{"formula": "boron thiophosphate (BPS4)", "sg": "I-4", "case": "(100) slab, 10.6 Å film", "xc": "DFT (r2SCAN)", "specific surface energy [J m-2]": 0.65}
{"formula": "cubic boron monophosphide", "case": "(110) slab, 9.6 Å film", "xc": "DFT-PBE", "specific surface energy [J m-2]": 1.95}
{"formula": "CoZnAsBr", "sg": "R3m", "case": "(11-20) slab, 3.5 Å film", "xc": "DFT (LDA)", "specific surface energy [J m-2]": 0.55}
{"formula": "zirconium titanate (ZrTiO4)", "sg": "P2/c", "case": "(010) slab, 11.0 Å film", "xc": "rigid-ion Morse (force field)", "specific surface energy [J m-2]": 2.83}
{"formula": "Sn2GeSTe2", "sg": "P3m1", "case": "(11-20) slab, 6.3 Å film", "xc": "DFT (r2SCAN)", "remark": "doubtful: it includes the strain energy of another functional's geometry", "specific surface energy [J m-2]": 0.31}
{"formula": "YZnAsO", "sg": "P4/nmm", "case": "(100) slab, 7.9 Å film", "xc": "SevenNet-l3i5 (machine-learned potential)", "specific surface energy [J m-2]": 0.83}
{"formula": "Li2IrReO6", "sg": "R-3", "case": "(11-20) surface, 10.3 Å film", "xc": "DFT (LDA)", "remark": "doubtful: it includes the strain energy of another functional's geometry", "specific surface energy [J m-2]": 1.74}
{"formula": "Fe2PtPd", "sg": "P4/mmm", "case": "(110) slab, 5.8 Å film", "xc": "DFT-PBE", "specific surface energy [J m-2]": 1.94}
{"formula": "BaSbBr", "sg": "Fdd2", "case": "(010) slab, 5.1 Å film", "xc": "PET-OMat-S+D3(BJ) (machine-learned potential)", "specific surface energy [J m-2]": 0.38}
{"formula": "ZrMoN2", "sg": "P-6m2", "case": "(11-20) slab, 9.0 Å film", "xc": "MACE-MPA-0 (machine-learned potential)", "specific surface energy [J m-2]": 1.21}
{"formula": "GaAl3Sb4", "sg": "R3m", "case": "(11-20) surface, 11.0 Å film", "xc": "PET-MAD-S 1.6+D3(BJ) (machine-learned potential)", "specific surface energy [J m-2]": 0.76}
{"formula": "Zn5S3Se2", "sg": "R3m", "case": "(11-20) slab, 5.8 Å film", "xc": "PET-MAD-S 1.6 (machine-learned potential)", "specific surface energy [J m-2]": 0.50}